Simulation summary

compound  space group  method  lowest zone-centre optic mode frequency (negative when imaginary) [cm-1]
Pb3SSeTe  P3m1, trigonal  PET-OMat-S (machine-learned potential)  16.97